DFT results

cubic yttria (Ia-3, no. 206), Hf-Zr pair (Hf(Y)–Zr(Y)), charge +1, spin 1/2, on the Y site with 6 O at a mean 2.28 Å and the Y site with 6 O at a mean 2.28 Å, about C1 symmetry, nucleus: Y with 6 O at 2.24 to 2.36 Å, 3.83 Å from the atom with the most spin | HSE06 hybrid DFT (remark: hardly checked against measurements for such a metal; the isotropic part lacks core polarization) | smallest-magnitude principal value of the ⁸⁹Y hyperfine tensor: -3.26 MHz | ⁸⁹Y hyperfine A-tensor eigenvalue of second-largest magnitude: -4.14 MHz | ⁸⁹Y hyperfine A-tensor eigenvalue of largest magnitude: -8.88 MHz
HfZrO4 (Pc), C on O's site next to Y on Zr's site, polar orthorhombic phase, Hf and Zr in alternate (001) planes, charge 0, spin 1/2, on the O site with 2 Hf and 1 Zr at a mean 2.11 Å, about C1 symmetry, nucleus: Y with 7 O at 2.16 to 2.99 Å and 1 C at 2.52 Å, part of the defect, 2.52 Å from the atom with the most spin | HSE06 hybrid DFT (remark: this charge is never the stable one; the isotropic part lacks core polarization) | smallest-magnitude principal value of the ⁸⁹Y hyperfine tensor: -34.4 MHz | ⁸⁹Y hyperfine A-tensor eigenvalue of second-largest magnitude: -34.7 MHz | ⁸⁹Y hyperfine A-tensor eigenvalue of largest magnitude: -48.0 MHz
corundum (aluminum oxide), Ga-Y pair (Ga(Al)–Y(Al)), charge -1, spin 1/2, about C1 symmetry, nucleus: Y with 6 O at 2.03 to 2.34 Å, part of the defect, 2.75 Å from the atom with the most spin | HSE06 hybrid DFT (remark: this charge is never the stable one; the isotropic part lacks core polarization) | smallest-magnitude principal value of the ⁸⁹Y hyperfine tensor: -15.9 MHz | ⁸⁹Y hyperfine A-tensor eigenvalue of second-largest magnitude: -17.5 MHz | ⁸⁹Y hyperfine A-tensor eigenvalue of largest magnitude: -22.6 MHz
zircon-type ZrSiO4, Y-vacancy pair (Y(Zr)–V(O)), charge 0, spin 1/2, about Cs symmetry, nucleus: Y with 7 O at 2.17 to 2.37 Å, part of the defect, 3.7 Å from the atom with the most spin | HSE06 hybrid DFT (remark: this charge is never the stable one; the isotropic part lacks core polarization) | smallest-magnitude principal value of the ⁸⁹Y hyperfine tensor: -7.22 MHz | ⁸⁹Y hyperfine A-tensor eigenvalue of second-largest magnitude: -7.48 MHz | ⁸⁹Y hyperfine A-tensor eigenvalue of largest magnitude: -13.9 MHz